DFT results

r²SCAN run on Zr4PtZn in I422, tetragonal finished: bulk modulus = 125 GPa
HSE06 run on Na2DyWO4(PO4) in Ibca, orthorhombic (remark: 4f levels left out) finished: computed energy gap = 6.46 eV
r2SCAN+U run on NaCuCo2F8 in Cmmm, orthorhombic finished: local magnetic moment on Cu = -1.04 μB, local magnetic moment on Co = 2.68 μB
r²SCAN run on Ba3Sc2HfO9 in P-3m1, trigonal finished: O 2p PDOS per atom integrated over occupied states = 5.0, E_F-referenced center of mass of the occupied O 2p partial DOS = -1.55 eV
r²SCAN run on Li2GaH5 in I41/amd, tetragonal finished: energy above the convex hull = 31 meV/atom, E_coh per atom = 2.42 eV atom⁻¹, mass density = 1.77 g cm⁻³
r2SCAN+rVV10 run on Mg2ZnTe3 in Cc finished: conduction-band effective mass at 34° from the normal to the (001) plane = 0.18 mₑ, effective mass m_n* for electrons 34° away from the a axis = 0.19 mₑ, m_e* along b = 0.19 mₑ
r²SCAN run on Na2LiGaF6 in P21/c finished: average volume of sodium atoms by Bader partitioning = 8.0 Å^3, average volume of lithium atoms by Bader partitioning = 2.9 Å^3, average volume of gallium atoms by Bader partitioning = 6.4 Å^3, average volume of fluorine atoms by Bader partitioning = 13.8 Å^3
r²SCAN run on AgCuCr4Se8 in F-43m finished: cell volume per atom = 20.8 Å³/atom